DFT results

NiMo$_{2}$O$_{7}$ [P2$_{1}$, #4] by r²SCAN+U → energy of formation -1.75 eV/atom